formula	case	method	remark	average BEC of Al along a [e]	average Born effective charge of Al along the b axis [e]	mean Born effective charge Z*_cc of Al [e]	average BEC of Ti along a [e]	average Born effective charge of Ti along the b axis [e]	mean Born effective charge Z*_cc of Ti [e]
TiO2 in the rutile structure with Al on 2 of the Ti sites and 1 O site left vacant in 8 formula units	lowest-energy arrangement considered, -1% biaxial epitaxial strain, (101) film, SG P1, axes as in ideal rutile	PBEsol on r2SCAN+rVV10 geometries	not checked against measurements	3.45	3.43	3.49	5.29	5.26	6.39